Computed values

α-cristobalite SiO2(101) with 4.9 single silanols per nm², band of the O-H stretch of hydrogen-bonded OH bonded to Si (one mode per cell) at the reacting site after the step B-O-H* + HfCl4 → B-O-HfCl3* + HCl (earlier: BCl3 binds at O-H and loses Cl as HCl, then H2O replaces the grafted group's Cl with OH, releasing HCl (twice)), 1.6 nm² cell | DFT-PBEsol (remark: the product may have lower forms) | average length of the stretching bonds 1.005 Å